| crystal | symmetry | system | theory | remark | result |
|---|---|---|---|---|---|
| orthorhombic CaVO3 | Pnma | Na substituting for V, 1 in 8 | DFT (r2SCAN) | doubtful | energy of substitution 2.83 eV |
| Pt<sub>2</sub>Pd<sub>3</sub>Cu | #123 | (110)-oriented surface, 7.8 Å slab | r2SCAN+SOC | - | density of states within about 0.2 eV of the Fermi energy 1.200 states/eV per atom |
| Ag<sub>2</sub>HgSiSTe<sub>3</sub> | #8 | - | PET-OMat-S (machine-learned potential) | - | atomic volume 30.4 Å³ per atom |
| Li2UN2 | P-3m1 | (11-20) surface, 3.4 Å film | DFT (r2SCAN) | - | work function φ 2.46 eV |
| ZrAg<sub>2</sub>In | #99 | neutral Zr-on-Ag antisite (ZrAg) (12-fold site), 32-atom simulation cell, with respect to the elemental phases | hybrid DFT (HSE06) | doubtful: it includes the strain energy of another functional's geometry | formation enthalpy 0.24 eV |
| Zr<sub>4</sub>Co<sub>7</sub>Ge<sub>6</sub> | #229 | Sr at the Zr position (SrZr), 1 out of 8 | DFT (r2SCAN) | - | cell parameter a 7.882 Å; average distance from the dopant site to its 12 nearest neighbors 2.892 Å; change in cell volume per atom 2.171 % |
| Sb<sub>4</sub>Te<sub>3</sub> | #166 | Be at the Sb position (BeSb) (6-fold site), 1 out of 16 | r2SCAN+SOC | - | energy of substitution -0.03 eV |
| CuPN<sub>2</sub> | #122 | Te at the Cu position (TeCu), 1 out of 8 | DFT (PBEsol) | doubtful | total spin magnetic moment of the cell 0.141 Bohr magnetons; max. atomic spin moment m<sub>s</sub> 0.023 Bohr magnetons |
| InGa<sub>4</sub>P<sub>2</sub>N<sub>2</sub>Sb | #44 | - | WC | doubtful: it includes the strain energy of another functional's geometry | mixing energy relative to InGa<sub>4</sub>P<sub>4</sub>Sb and InGa<sub>4</sub>N<sub>4</sub>Sb in the Imm2 structure 115.0 meV atom⁻¹ |
| Y6NiBr10 | P-1 | Se substituting for Br (site 4 of 5), 1 in 20 | DFT (r2SCAN) | - | energy of substitution 0.89 eV |
| InGa<sub>6</sub>Sb<sub>7</sub> | #1 | - | hybrid DFT (HSE06) | - | calculated maximum gap around the Fermi energy 0.627 eV; calculated energy separation between the highest filled and lowest empty states 0.627 eV |
| BaMgAu<sub>2</sub> | - | (11-20)-oriented film, film thickness ~14 Å, plane indexed on the ordered lattice, Ag replacing the outermost Au atoms | DFT (r2SCAN) | - | density of states within about 0.2 eV of the Fermi energy 0.546 states/eV per atom |